We ran GGA-PBEsol on the band of the O-H stretch of hydrogen-bonded OH bonded to Si (the higher in wavenumber of 2 such; one mode per cell) at the reacting site after the step O-H* + SiMe3(NEt2) → O-SiMe2(NEt2)* + CH4 on SiO2(101) (α-cristobalite, 4.9 single silanols/nm²) (1.6 nm² cell) (remark: not checked against measurements; the product may have lower forms) and found that its out-of-plane IR intensity per cell is 1.3 km/mol.